Computed values

crystal	symmetry	case	method	remark	result
(041) Ga2Ta4C surface	Pbam	-	DFT-r2SCAN	-	WF 4.11 eV
thallium cadmium triiodide (TlCdI3)	Pnma	-	r²SCAN+rVV10	-	formation energy -0.72 eV per atom
nickel(II) aluminate (NiAl2O4)	Imma	(013) slab	r²SCAN+U	may be polar	surface energy γ 1.75 J/m²
(010) B33 titanium nickelide surface	Cmcm	spin-paired calculation	DFT-r2SCAN	-	surface energy γ 1.87 J/m²
Cu2SiTe3	Cc	-	DFT-r2SCAN	-	formation energy -0.11 eV per atom
(211) NiNb4Si surface	P4/mcc	-	BEEF-vdW, on RPBE's structures	-	H adsorption energy (BEEF-vdW) -0.84 eV
C14 SrMg2	P63/mmc	neutral Sr vacancy	DFT-r2SCAN	-	net moment change per monovacancy (ΔM_vac) 0.00 Bohr magnetons
Os2Bi2O7	Fd-3m	spin-paired calculation	DFT-r2SCAN	-	formation energy -1.13 eV per atom